DFT results

Calculations on Hg$_2$Li$_2$SrP$_2$ in R-3m with HSE06 yield a density of states within about 0.2 eV of the Fermi level of 0.467 states/eV per atom. With PBE0-1/3, we obtain for AgBC4PN3 in R3m (+1.2% uniaxial strain along [11-20]) a calculated smallest direct gap of 6.583 eV. With r2SCAN+D4, we obtain for C10H10Cl6IN2P in C2/m a volume of 15 Å³/atom. Calculations on Rh$_8$Ge in I4/mmm (+1.5% (110) biaxial strain) with HISS yield a calculated band gap of 0.0 eV.